Crystal, Space group, Case, Method, Remark, Result
Si5Ge3Sn2, "Cm, monoclinic", +0.75% uniaxial strain along [001], DFT-PBEsol, doubtful: the gap is so narrow that the bands may be crossed or inverted, theoretical lowest direct bandgap 0.288 eV
strontium cobalt tantalum oxide (Sr2CoTaO6), "Fm-3m, cubic", -, HSE12, -, theoretical lowest direct bandgap 4.417 eV; median optical excitation energy 9.780 eV
barium zirconium titanium oxide (Ba3ZrTi2O9), "P-3m1, trigonal", -, evGW0@r2SCAN, -, theoretical lowest direct bandgap 4.199 eV
lanthanum aluminum sulfide (LaAlS3), "R-3c, rhombohedral", +1.5% uniaxial strain along [1-100], optB88-vdW, "doubtful: the cells may differ in a second way, such as a distortion that only some of them made, so their differences needn't come from the stated change", theoretical lowest direct bandgap 1.385 eV
HgInBr4, P-1, on the lattice of HgGaBr4, DD-r2SCANH, -, theoretical lowest direct bandgap 4.136 eV
Zr3Pd4As4, I-42m, on the lattice of Zr3Pd4Sb4, DFT-r2SCAN, -, theoretical lowest direct bandgap 0.945 eV
magnesium beryllium zinc selenide (MgBeZn2Se4), "I-42m, tetragonal", -, DFT (LDA), -, theoretical lowest direct bandgap 1.931 eV
barium bismuth hafnium oxide (BaBi2HfO6), "R3, rhombohedral", -, r2SCAN+rVV10, -, theoretical lowest direct bandgap 3.450 eV
C2H8ClNOGe, "P-1, triclinic", on the lattice of C2H8ClNOSi, evGW0@PBEsol, -, theoretical lowest direct bandgap 7.118 eV
In4HgAs4S, "R3m, rhombohedral", -, DFT-HSE06, -, theoretical lowest direct bandgap 0.332 eV
Ga6PAs5, "C2, monoclinic", "+3% uniaxial strain along [100], other dimensions held", DFT-HSE06, -, theoretical lowest direct bandgap 1.163 eV; harmonic mean of the directional hole effective masses 0.136 m_e; strain energy 8.330 meV per atom; uniaxial stress (tension positive) 3.864 GPa
Zn3MgS3Te, "P3m1, trigonal", +6.75% shear strain between [0001] and [1-100], DFT-HSE06, -, theoretical lowest direct bandgap 1.328 eV